We ran PBEsol on NbTiSi2 in #65 (biaxially strained by -1.2% in the (001) plane) and found that its cell parameter a is 3.493 Å, its b lattice parameter is 4.430 Å, its c is 7.601 Å, its density is 5.561 g/cm^3, its avg. NN distance rNN is 2.562 Å and its minimum distance from Si to its nearest neighbors is 2.543 Å.